First-principles data

compound; symmetry; system; functional; remark; result
ordered Mg0.25Cd0.125Zn0.625O; No. 156; neutral Zn vacancy (site 2 of 5), 64-atom supercell, referenced to the pure elements; r²SCAN+D3(BJ)-ATM; -; energy of formation 6.27 eV
Na5H4F; No. 12; (110)-oriented surface, d_slab = 9.5 Å; GGA-PBEsol; -; E_surf 0.60 J m-2
ordered Mg0.2Cd0.8S0.4Te0.6; No. 160; (11-20)-oriented surface, d_slab = 6.6 Å; r²SCAN; -; E_surf 0.32 J m-2
CoPt4; -; (10-11)-oriented film, slab thickness ca. 7 Å, Miller indices {733} in the underlying cubic lattice, Ir substitution at the outermost Pt positions; r²SCAN; -; computed band gap 0.00 eV
Y2Pd4Ga3Ge; No. 115; -; r²SCAN; -; density of electronic states g(E) within roughly 0.4 eV on either side of the Fermi level 0.461 states/eV per atom
Mo2SSe3; Pmm2; Cr substituting for Mo (site 3 of 4), 1 in 8; r²SCAN+rVV10; -; ΔE_sub 1.16 eV
Ta3Ni2; I4/mmm; neutral Ta vacancy (13-fold site), 25-atom cell, Ta-rich; HSE; doubtful: it includes the strain energy of another functional's geometry; energy of formation 3.78 eV
CaIrP; -; (100)-oriented film, roughly 8 angstroms thick, using the ordered phase's crystallographic axes; MS0; -; computed band gap 0.00 eV
MgY4Rh5; P4/mmm; neutral Rh vacancy (site 1 of 3), 40-atom cell; HSE; -; density of electronic states g(E) within roughly 0.4 eV on either side of the Fermi level 0.339 states/eV per atom
NaAg2TlSe2; No. 164; As substitutional on Se, sublattice concentration 1/18; vdW-DF; doubtful: it includes the strain energy of another functional's geometry; ΔE_sub 1.55 eV
Hf2TaSe6; No. 148; ultrathin sheet, layer number N = 1; HSE06+D3(BJ); doubtful: it includes the strain energy of another functional's geometry; ΔEf -1.10 eV per atom
ordered Ga0.25Al0.75P0.75As0.25; -; (11-20)-oriented film, thickness ≈ 10 Å, indices referred to the ordered cell, N substituted for the outermost As; DFT-LDA; -; ionization potential 5.72 eV